DFT results

1. La₃PtSn₃ in C2/m, #12: r2SCAN energy of formation -1.00 eV per atom
2. KNa(SH)₂ in C2/m, #12: r²SCAN+rVV10 energy of formation -0.86 eV per atom